Simulation summary

Within LAK on r2SCAN geometries, a Zn atom (neighbours O at 1.92, 2.01 and 2.02 Å; H at 1.74 Å; nearest metal Zn at 2.60 Å; 1.74 Å from the defect) at an O vacancy holding one H (charge -1; as H on metal; the missing O was bonded to 1 Ga and 3 Zn; nearest metals Zn at 1.3 Å, Ga at 1.7 Å, Zn at 2.0 Å, Zn at 2.1 Å and Zn at 3.2 Å) in amorphous GaZnO_x (Ga/Zn = 1/2) (remark: such values missed their lab check; a learned potential made the glass; it may ionize in a larger cell; metals trap two of the electrons, and in HSE06 such forms are almost never as stable as charge +1) is found to have a ⁶⁷Zn quadrupole coupling constant (C_Q) of -17.9 MHz and an asymmetry ηQ of the quadrupole coupling tensor of 0.89. Within HSE06 on r2SCAN geometries, a Zn atom (bonded to 4 O at 1.93 to 2.03 Å) in amorphous GaZnO_x (Ga/Zn = 1/5) (defect-free, quenched sample 7) (remark: such values missed their lab check; a learned potential made the glass) is found to have a ⁶⁷Zn quadrupole coupling constant (C_Q) of 14.6 MHz. Within HSE06 on r2SCAN geometries, a Zn atom (bonded to 4 O; 2.91 Å from the defect) at interstitial H (charge +1; as a hydroxyl; nearest metals In at 2.5 Å, In at 2.7 Å, In at 2.8 Å, Zn at 2.9 Å and Zn at 3.1 Å) in In-Ga-Zn oxide (amorphous, 2:1:3 metal atomic ratio) (remark: such values missed their lab check; a learned potential made the glass) is found to have a ⁶⁷Zn quadrupole coupling constant (C_Q) of 32.3 MHz. A Zn atom (bonded to 4 O; 3.02 Å from the defect) at an O vacancy (charge 0; the missing O was bonded to 3 Ga; nearest metals Ga at 1.6 Å, Ga at 1.7 Å, Ga at 2.4 Å, Zn at 3.0 Å and Zn at 3.4 Å) in amorphous GaZnO_x (Ga/Zn = 1/1) was studied in r²SCAN (remark: such values missed their lab check; a learned potential made the glass), where its ⁶⁷Zn quadrupole coupling constant (C_Q) equals 19.8 MHz and its asymmetry ηQ of the quadrupole coupling tensor equals 0.32. A Zn atom (bonded to 5 O; 3.62 Å from the defect) at an O vacancy (charge +2; the missing O was bonded to 1 In and 3 Zn; nearest metals Zn at 2.3 Å, In at 2.3 Å, Zn at 2.6 Å, Zn at 2.7 Å and Zn at 2.7 Å) in amorphous InZnO_x (In/Zn = 1/3) was studied in r²SCAN (remark: such values missed their lab check; a learned potential made the glass; the sign means little, as η is near 1), where its ⁶⁷Zn quadrupole coupling constant (C_Q) equals 20.1 MHz and its asymmetry ηQ of the quadrupole coupling tensor equals 0.96. Within HSE06 on r2SCAN geometries, a Zn atom (bonded to 5 O; 3.70 Å from the defect) at interstitial H (charge +1; as a hydroxyl; nearest metals Zn at 2.2 Å, Zn at 2.3 Å, Zn at 2.5 Å, Zn at 2.8 Å and Zn at 2.9 Å) in amorphous InZnO_x (In/Zn = 1/5) (remark: such values missed their lab check; a learned potential made the glass) is found to have a ⁶⁷Zn quadrupole coupling constant (C_Q) of 24.3 MHz. A Zn atom (bonded to 5 O; to 4 O without the defect; 3.78 Å from the defect) at interstitial H (charge -1; as H on metal; nearest metals Zn at 1.6 Å, In at 2.6 Å, Zn at 2.7 Å, Ga at 3.1 Å and Zn at 3.1 Å) in In-Ga-Zn oxide (amorphous, 5:1:6 metal atomic ratio) was studied in LAK on r2SCAN geometries (remark: such values missed their lab check; a learned potential made the glass; usually not the lowest form at this charge; includes a lasting rearrangement of the glass), where its ⁶⁷Zn quadrupole coupling constant (C_Q) equals -14.4 MHz. Within r²SCAN, a Zn atom (bonded to 4 O at 1.92 to 2.05 Å) in amorphous InZnO_x (In/Zn = 1/2) (defect-free, quenched sample 6) (remark: such values missed their lab check; a learned potential made the glass; the sign means little, as η is near 1) is found to have a ⁶⁷Zn quadrupole coupling constant (C_Q) of 15.9 MHz and an asymmetry ηQ of the quadrupole coupling tensor of 0.99. A Zn atom (bonded to 4 O at 1.86 to 2.04 Å) in amorphous GaZnO_x (Ga/Zn = 2/1) (defect-free, quenched sample 6) was studied in HSE06 on r2SCAN geometries (remark: such values missed their lab check; a learned potential made the glass), where its ⁶⁷Zn quadrupole coupling constant (C_Q) equals 23.7 MHz.